DFT results

When cadmium thioindate (CdIn$_{2}$S$_{4}$) (Fd-3m) is calculated with r2SCAN+rVV10, the computed minimum vertical gap between the valence and conduction bands is 1.94 eV. Experimentally, it has a smallest direct gap of 2.62 eV (300 K, absorption).